Formula  Space group  Method  Result
orthorhombic Zr3SbN  Cmcm  r²SCAN  unscreened Drude plasma frequency ħω_p 2.83 eV; smallest principal value of unscreened ħω_p 2.16 eV; first (lowest) plasmon energy 17.67 eV; −ε′/ε″ (633 nm) 0.14; α_s (opaque sample) 45 %; visible light transmittance of a 10 nm film 28 %
ZrTi2GaC  P4/mmm  r²SCAN  unscreened Drude plasma frequency ħω_p 3.01 eV; first (lowest) plasmon energy 16.90 eV; α_s (opaque sample) 51 %; visible light transmittance of a 10 nm film 18 %; width of the photon-energy range with hyperbolic dispersion 0.00 eV; mean imaginary part of the interband dielectric function from 800 to 2500 nm 19
Ca2Mg6Sn3  P-62m  r²SCAN  unscreened Drude plasma frequency ħω_p 2.60 eV; smallest principal value of unscreened ħω_p 2.07 eV; first (lowest) plasmon energy 11.88 eV; α_s (opaque sample) 46 %; visible light transmittance of a 10 nm film 17 %; width of the photon-energy range with hyperbolic dispersion 0.00 eV
cubic Ho3Ni6Si2  Im-3m  r²SCAN  unscreened Drude plasma frequency ħω_p 1.52 eV; first (lowest) plasmon energy 15.77 eV; −ε′/ε″ (633 nm) 0.44; α_s (opaque sample) 40 %; visible light transmittance of a 10 nm film 21 %; mean imaginary part of the interband dielectric function from 800 to 2500 nm 43
MnIr3  I4/mmm  r²SCAN  unscreened Drude plasma frequency ħω_p 4.50 eV; smallest principal value of unscreened ħω_p 2.81 eV; −ε′/ε″ (633 nm) 0.24; α_s (opaque sample) 28 %; visible light transmittance of a 10 nm film 10 %; width of the photon-energy range with hyperbolic dispersion 0.00 eV
SnSb3  Pmm2  r2SCAN+rVV10  unscreened Drude plasma frequency ħω_p 6.61 eV; smallest principal value of unscreened ħω_p 4.99 eV; first (lowest) plasmon energy 4.82 eV; spectral width of the transmission window above the plasmon 0.00 eV; −ε′/ε″ (633 nm) 0.87; α_s (opaque sample) 21 %
monoclinic AgGe3Te4  Pm  r2SCAN+rVV10  unscreened Drude plasma frequency ħω_p 3.74 eV; smallest principal value of unscreened ħω_p 3.43 eV; first (lowest) plasmon energy 16.39 eV; α_s (opaque sample) 39 %; visible light transmittance of a 10 nm film 12 %; width of the photon-energy range with hyperbolic dispersion 0.00 eV
orthorhombic ErAu  Cmcm  r²SCAN  unscreened Drude plasma frequency ħω_p 4.08 eV; smallest principal value of unscreened ħω_p 3.78 eV; first (lowest) plasmon energy 13.53 eV; −ε′/ε″ (633 nm) 0.67; α_s (opaque sample) 35 %; visible light transmittance of a 10 nm film 33 %
orthorhombic MgAg2  Cmcm  r²SCAN  unscreened Drude plasma frequency ħω_p 8.09 eV; smallest principal value of unscreened ħω_p 7.88 eV; first (lowest) plasmon energy 7.40 eV; −ε′/ε″ (633 nm) 4.1; α_s (opaque sample) 13 %; visible light transmittance of a 10 nm film 45 %
YbMgAu  Pnma  r²SCAN  unscreened Drude plasma frequency ħω_p 3.56 eV; smallest principal value of unscreened ħω_p 2.94 eV; first (lowest) plasmon energy 4.52 eV; spectral width of the transmission window above the plasmon 0.00 eV; −ε′/ε″ (633 nm) 0.68; α_s (opaque sample) 30 %
orthorhombic Cu6Au5Ga  Cmmm  r²SCAN  unscreened Drude plasma frequency ħω_p 7.68 eV; smallest principal value of unscreened ħω_p 7.24 eV; −ε′/ε″ (633 nm) 2.1; α_s (opaque sample) 20 %; visible light transmittance of a 10 nm film 44 %; width of the photon-energy range with hyperbolic dispersion 0.00 eV
tetragonal Sc3Mg2Cu  P4/mmm  r²SCAN  unscreened Drude plasma frequency ħω_p 3.80 eV; smallest principal value of unscreened ħω_p 3.22 eV; first (lowest) plasmon energy 12.27 eV; −ε′/ε″ (633 nm) 0.45; α_s (opaque sample) 40 %; visible light transmittance of a 10 nm film 36 %
rhombohedral Y8NTe4S3  R-3m  r²SCAN  unscreened Drude plasma frequency ħω_p 2.38 eV; smallest principal value of unscreened ħω_p 1.19 eV; first (lowest) plasmon energy 16.59 eV; α_s (opaque sample) 54 %; visible light transmittance of a 10 nm film 46 %; width of the photon-energy range with hyperbolic dispersion 0.00 eV
tetragonal Sn5As4S  I4/mmm  r²SCAN  unscreened Drude plasma frequency ħω_p 6.73 eV; smallest principal value of unscreened ħω_p 6.12 eV; first (lowest) plasmon energy 16.07 eV; −ε′/ε″ (633 nm) 0.08; α_s (opaque sample) 29 %; visible light transmittance of a 10 nm film 11 %
cubic NiPtCuIn  F-43m  r²SCAN  unscreened Drude plasma frequency ħω_p 6.95 eV; first (lowest) plasmon energy 13.12 eV; −ε′/ε″ (633 nm) 0.35; α_s (opaque sample) 34 %; visible light transmittance of a 10 nm film 29 %; mean imaginary part of the interband dielectric function from 800 to 2500 nm 14
tetragonal CaZn6Al  P4/mmm  r²SCAN  unscreened Drude plasma frequency ħω_p 6.96 eV; smallest principal value of unscreened ħω_p 5.87 eV; first (lowest) plasmon energy 12.00 eV; −ε′/ε″ (633 nm) 0.98; α_s (opaque sample) 23 %; visible light transmittance of a 10 nm film 27 %